compound  case  theory  remark  result
β-Si3N4(0001) with 6.0 × 10¹⁴ cm⁻² OH and 6.0 × 10¹⁴ cm⁻² NH  tricarbonyl(trimethylenemethane)ruthenium adsorbed on a full inhibitor layer of bis(dimethylamino)dimethylsilane (bound by SiMe2(NMe2)2 + H* → SiC4H12N* + C2H7N; 2.0 per nm²), less one molecule per cell,, cell footprint 1.50 nm²  transition-state theory on r²SCAN+rVV10  not checked against measurements; the slab has a lower form; with estimated vibrations  Arrhenius activation energy of molecular desorption (250 °C) 0.58 eV; log10 of the prefactor of molecular desorption in s⁻¹ (250 °C) 17.6; log10 of the rate constant of molecular desorption in s⁻¹ (150 °C) 10.6; log10 of the rate constant of molecular desorption in s⁻¹ (250 °C) 11.9; log10 of the rate constant of molecular desorption in s⁻¹ (350 °C) 12.8
amorphous Al2O3 with 7.2 OH per nm²  MoO2Cl2 adsorbed on a full inhibitor layer of benzenethiol (bound by PhSH + OH* → C6H5S* + H2O; 2.7 per nm²), less one molecule per cell,, 1.11 nm² cell  transition-state theory on r²SCAN+rVV10  not checked against measurements; one patch of a glass that a learned potential made; the slab has a lower form; with estimated vibrations  Arrhenius activation energy of molecular desorption (400 °C) 1.19 eV; log10 of the prefactor of molecular desorption in s⁻¹ (400 °C) 17.3; log10 of the rate constant of molecular desorption in s⁻¹ (250 °C) 5.8; log10 of the rate constant of molecular desorption in s⁻¹ (400 °C) 8.4; log10 of the rate constant of molecular desorption in s⁻¹ (550 °C) 10.0
a-HfO2 with an OH site density of 6.7 sites/nm²  phenylphosphonic acid adsorbed, cell footprint 1.19 nm²  transition-state theory on r²SCAN+rVV10  not checked against measurements; one patch of a glass that a learned potential made  Arrhenius activation energy of molecular desorption (250 °C) 2.09 eV; log10 of the prefactor of molecular desorption in s⁻¹ (250 °C) 20.1; log10 of the rate constant of molecular desorption in s⁻¹ (150 °C) -4.7; log10 of the rate constant of molecular desorption in s⁻¹ (250 °C) 0.0; log10 of the rate constant of molecular desorption in s⁻¹ (350 °C) 3.2; log10 of the rate constant of molecular desorption in s⁻¹ (450 °C) 5.6
amorphous TiO2 with 4.1 OH per nm²  tetrakis(dimethylamido)hafnium adsorbed on a full inhibitor layer of butanethiol (bound by BuSH + OH* → C4H9S* + H2O; 2.7 per nm²), 1.46 nm² cell  transition-state theory on optB88-vdW//r²SCAN+rVV10  not checked against measurements; one patch of a glass that a learned potential made; with estimated vibrations  Arrhenius activation energy of molecular desorption (250 °C) 1.94 eV; log10 of the rate constant of molecular desorption in s⁻¹ (150 °C) -0.2; log10 of the rate constant of molecular desorption in s⁻¹ (250 °C) 4.2; log10 of the rate constant of molecular desorption in s⁻¹ (350 °C) 7.2
bare Ru(0001)  (cyclopentadienyl)trimethoxohafnium adsorbed on a full inhibitor layer of acetylacetone (enol) (bound by Hacac → C5H7O2* + ½ H2; 2.5 per nm²), less one molecule per cell,, 1.57 nm² cell  transition-state theory on r²SCAN+rVV10  not checked against measurements; with estimated vibrations  Arrhenius activation energy of molecular desorption (250 °C) 1.29 eV; log10 of the prefactor of molecular desorption in s⁻¹ (250 °C) 23.1; log10 of the rate constant of molecular desorption in s⁻¹ (150 °C) 7.6; log10 of the rate constant of molecular desorption in s⁻¹ (250 °C) 10.6; log10 of the rate constant of molecular desorption in s⁻¹ (350 °C) 12.6
amorphous SiO2 with 4.1 OH per nm²  acetylacetone (enol) adsorbed, 1.45 nm² cell  transition-state theory on rev-vdW-DF2//r²SCAN+rVV10  not checked against measurements; one patch of a glass that a learned potential made; the slab has a lower form  Arrhenius activation energy of molecular desorption (250 °C) 0.97 eV; log10 of the rate constant of molecular desorption in s⁻¹ (150 °C) 6.5; log10 of the rate constant of molecular desorption in s⁻¹ (250 °C) 8.7; log10 of the rate constant of molecular desorption in s⁻¹ (350 °C) 10.2; log10 of the rate constant of molecular desorption in s⁻¹ (450 °C) 11.3
W(110) (clean surface)  tricarbonyl(cycloheptatriene)molybdenum adsorbed on a full inhibitor layer of bis(dimethylamino)dimethylsilane (bound by SiMe2(NMe2)2 → SiC4H12N* + C2H6N*; 1.3 per nm²), less one molecule per cell,, cell footprint 1.48 nm²  transition-state theory on r²SCAN+rVV10  not checked against measurements; the adsorbed molecule has taken so much charge that it has all but reacted; with estimated vibrations  Arrhenius activation energy of molecular desorption (250 °C) 5.60 eV; log10 of the prefactor of molecular desorption in s⁻¹ (250 °C) 21.6; log10 of the rate constant of molecular desorption in s⁻¹ (150 °C) -45.1; log10 of the rate constant of molecular desorption in s⁻¹ (250 °C) -32.3; log10 of the rate constant of molecular desorption in s⁻¹ (350 °C) -23.7
Cu(111) (clean surface)  bis(cyclopentadienyl)ruthenium adsorbed on a full inhibitor layer of acetylacetone (enol) (bound by Hacac → C5H7O2* + ½ H2; 2.7 per nm²), cell footprint 1.48 nm²  transition-state theory on r²SCAN+rVV10  not checked against measurements; the inhibitors move aside, over an unknown barrier; with estimated vibrations  Arrhenius activation energy of molecular desorption (250 °C) 0.47 eV; log10 of the prefactor of molecular desorption in s⁻¹ (250 °C) 16.3; log10 of the rate constant of molecular desorption in s⁻¹ (150 °C) 10.6; log10 of the rate constant of molecular desorption in s⁻¹ (250 °C) 11.7; log10 of the rate constant of molecular desorption in s⁻¹ (350 °C) 12.4
bare TiN(100)  TiCl4 adsorbed on a full inhibitor layer of acetic acid (bound by AcOH → C2H3O2* + ½ H2; 5.6 per nm²), 1.78 nm² cell  transition-state theory on rev-vdW-DF2//r²SCAN+rVV10  not checked against measurements; the adsorbed precursor is ionized, so this holds only at about one per cell; with estimated vibrations  Arrhenius activation energy of molecular desorption (250 °C) 0.47 eV; log10 of the rate constant of molecular desorption in s⁻¹ (150 °C) 10.6; log10 of the rate constant of molecular desorption in s⁻¹ (250 °C) 11.7; log10 of the rate constant of molecular desorption in s⁻¹ (350 °C) 12.4
Cu2O(100) with 5.6 bridging OH per nm² (a model of copper's native oxide)  HfCl4 adsorbed on a full inhibitor layer of ethanol (bound by EtOH + OH* → C2H5O* + H2O; 5.6 per nm²), less one molecule per cell,, 1.43 nm² cell  transition-state theory on optB88-vdW//r²SCAN+rVV10  not checked against measurements; with estimated vibrations  Arrhenius activation energy of molecular desorption (250 °C) 0.90 eV; log10 of the rate constant of molecular desorption in s⁻¹ (150 °C) 6.7; log10 of the rate constant of molecular desorption in s⁻¹ (250 °C) 8.8; log10 of the rate constant of molecular desorption in s⁻¹ (350 °C) 10.2
amorphous MoO3 slab with a surface OH density of 4.1 per nm², modeling the native oxide on molybdenum  tetrakis(dimethylamido)hafnium adsorbed on a full inhibitor layer of aniline (bound by aniline + OH* → C6H6N* + H2O; 2.7 per nm²), less one molecule per cell,, cell footprint 1.46 nm²  transition-state theory on r²SCAN+rVV10  not checked against measurements; one patch of a glass that a learned potential made; with estimated vibrations  Arrhenius activation energy of molecular desorption (250 °C) 1.73 eV; log10 of the prefactor of molecular desorption in s⁻¹ (250 °C) 20.4; log10 of the rate constant of molecular desorption in s⁻¹ (150 °C) -0.3; log10 of the rate constant of molecular desorption in s⁻¹ (250 °C) 3.7; log10 of the rate constant of molecular desorption in s⁻¹ (350 °C) 6.4